S_i migration in TiSi (space group #62) was studied in r2SCAN+rVV10 on rescaled r2SCAN geometries (remark: not checked against measurements), where its migration energy Em along [010] excluding zero-point energy equals 1.50 eV and its Em along [010] (incl. r2SCAN ZPE) equals 1.49 eV.
Within r2SCAN+rVV10, HBr adsorbed on bare Si(111), with adatoms and rest atoms (2×2) (coverage 0.65 per nm², intact) (remark: at best metastable, as a reacted form is lower in r2SCAN+rVV10) is found to have a q_ads (Bader, net) of -0.38 e and a ΔE_vac on adsorption of 0.76 eV.
Within r2SCAN molecular dynamics, the recoil ejection of HfCl2 from the surface of rearranged form of bare monoclinic HfO2(001), then modified (added HCl: 5.7 per nm²) (outward-normal kick to the whole HfCl2 group incl. shared ligands, 5 Hf-O and 1 Cl-Hf bonds to the surface, Hf 2.20 Å below the highest atom, 1.06 nm² cell, 0 K, one trajectory, 10.75 eV recoil, departing fragment = kicked atoms plus ligands that stayed on them, minus any that broke away) (remark: may be off, as the trajectory didn't conserve energy well) is found to have an out-of-plane kinetic energy of the departing fragment at 19.3 fs of 8.81 eV, an out-of-plane kinetic energy of the departing fragment at 38.8 fs of 6.72 eV, an out-of-plane kinetic energy of the departing fragment at 62.8 fs of 4.77 eV, an out-of-plane kinetic energy of the departing fragment at 92.03 fs of 2.90 eV, an out-of-plane kinetic energy of the departing fragment at 130.54 fs of 1.41 eV and an out-of-plane kinetic energy of the departing fragment at 196.28 fs of 0.35 eV.
Within r2SCAN ΔSCF on r2SCAN+rVV10 geometries, a C atom (in C2H6Al; bonded to 3 H and Al; one of 2 alike) of the adsorbed product of the step AlMe3 → AlMe2* + Me* on uncovered (111) face of copper (coverage 1.14 × 10¹⁴ cm⁻²) (remark: not checked against measurements; the product may have lower forms) is found to have a C 1s CLS (reference: C bonded to 3 H and Al in TMAl gas, WF of the adsorbate-free surface added) of -1.57 eV, an initial-state part of the C 1s shift (relative to C bonded to 3 H and Al in gaseous AlMe3, after adding the adsorbate-free surface's work function) of 0.68 eV and a final-state (screening) part of the C 1s shift (relative to C bonded to 3 H and Al in gaseous AlMe3, after adding the adsorbate-free surface's work function) of -2.25 eV.
Within PBE0-D3(BJ)/SMD//B3LYP-D4, Si–N bond cleavage by F⁻ in the silicon nitride cluster model Si(OH)3-NHSi(NH2)3 in aqueous solution (plus 3 explicit H2O, etchant conc. 1 M, proceeding associatively) (remark: this method missed its lab check) is found to have a ΔGRC relative to isolated reactants (T = 25 °C) of 11.4 kJ mol⁻¹, a G(TS1) − G(separated reactants) for Si–F formation at 25 °C of 49.7 kJ mol⁻¹, a ΔG(INT1, adduct) at 25 °C relative to separated reactants of 41.3 kJ mol⁻¹, a G(TS2, 2 H transfers) − G(separated reactants) at 25 °C of 70.6 kJ mol⁻¹, a Gibbs free energy of the second intermediate (adduct) relative to the separated reactants at 25 °C of 50.9 kJ mol⁻¹ and a ΔG(separated reactants → Si-N cleavage TS3) at 25 °C of 58.7 kJ mol⁻¹.
Interstitial Pt in zinc-blende GaP (space group F-43m) was studied in G0W0 from r2SCAN + r2SCAN relaxation energies (remark: a lower state may be missing; spin-orbit coupling matters here, and is left out; less sure for a partly filled d or f shell; not converged with the cell's size; not checked against measurements), where its trap level Et − Ev (0/+1) equals 0.41 eV.
a 4-layer stack of MoSi2N4 in AbBcBbA CaAbAaC AbBcBbA BcCaCcB stacking (stacking listed bottom to top, anions in uppercase) was studied in LDA (remark: not checked against measurements), where its average electrostatic potential at the atoms of layer 2 relative to those of layer 1 (layers numbered from the bottom) equals -128.0 mV, its average electrostatic potential at the atoms of layer 3 relative to those of layer 2 (layers numbered from the bottom) equals 133.2 mV and its average electrostatic potential at the atoms of layer 4 relative to those of layer 3 (layers numbered from the bottom) equals 131.4 mV.
Within r2SCAN molecular dynamics, a recoiling P atom in InP (space group F-43m) (bonded to 4 In, 144-atom cell at 0 K, kicked about 3° off [-1-1-1], 3° from pointing at a bonded neighbour, on a line that passes 0.1 Å from the In atom 2.5 Å ahead, one trajectory after a recoil of 17.2 eV) (remark: may be off, as a trajectory didn't conserve energy well) is found to have a recoil atom kinetic energy after 39.32 fs of 6.49 eV, a recoil atom kinetic energy after 57.67 fs of 5.67 eV, a recoil atom kinetic energy after 87.47 fs of 1.20 eV, a recoil atom kinetic energy after 132.72 fs of 0.37 eV, a recoil atom kinetic energy after 195.33 fs of 0.31 eV and a recoil atom kinetic energy after 289.25 fs of 0.27 eV.
Within LAK on r2SCAN geometries, an H atom (neighbours In at 1.91 Å (which has 4 O), In at 2.05 Å (5 O); nearest O at 2.70 and 2.85 Å) at an O vacancy holding one H (charge 0; as H on metal; the missing O was bonded to 3 In; nearest metals In at 1.9 Å, In at 2.3 Å, In at 2.8 Å, In at 3.1 Å and Ga at 3.1 Å) in amorphous In-Ga-Zn oxide (In:Ga:Zn = 4:1:1) (remark: not checked against measurements; a learned potential made the glass; the structure isn't a minimum in HSE06; this form is never the stable one in HSE06) is found to have an isotropic ¹H HFCC of 16.7 MHz, a ¹H HFCC (smallest-magnitude principal component) of 15.0 MHz, an intermediate-magnitude principal value of the ¹H hyperfine tensor of 15.3 MHz and a principal ¹H hyperfine coupling constant of greatest magnitude of 19.7 MHz.
Within transition-state theory on HSE06-D3(BJ)//r2SCAN+rVV10, the reaction Ge-O-H* + ZnEt2 → Ge-O-ZnEt* + C2H6 (next cycle's ligand exchange; following O-H* + GeCl4 → O-GeCl3* + HCl and then O-GeCl3* + H2O → O-GeCl2(OH)* + HCl and then O-GeCl2(OH)* + H2O → O-GeCl(OH)2* + HCl and then O-GeCl(OH)2* + H2O → O-Ge(OH)3* + HCl; the grafted Ge is bonded to one O of the surface) on α-cristobalite SiO2(101) with 4.9 single silanols per nm² (1.63 nm² cell) (remark: r2SCAN+rVV10 missed its lab check on barriers) is found to have a log10 of the rate constant (s⁻¹) for reaction from the adsorbed state at 300 °C of 5.5 and a log10 of the rate constant (s⁻¹) for reaction from the adsorbed state at 400 °C of 6.6.
An O atom (bonded to 3 Si at 1.75 to 1.76 Å; 4.2 Å from the defect's centre; 3.1 Å into the amorphous SiO2 from the interface at the Si face (0001) of 4H-SiC) at an O vacancy (charge +1; spin moment 1 μB; 5.4 Å into the amorphous SiO2 from the interface at the C face (000-1) of 4H-SiC) in a stack of nitrided SiO2 layer on the basal faces of 4H-SiC was studied in PBEsol ΔSCF on HSE06 geometries (remark: atoms' shifts narrowly missed their lab check; one small model of the interface; the carrier is trapped on other atoms nearby; not converged with the cell's size), where its O 1s initial-state shift referenced to the same atom without the defect equals 2.60 eV.
the reaction AlI3* + CuCl* → AlClI3* + Cu* on Al/Cu-terminated θ-CuAl2(101) was studied in RPBE//rev-vdW-DF2 (remark: this method puts whole depositions too far uphill), where its ΔE_rxn (species adsorbed separately) equals 0.43 eV.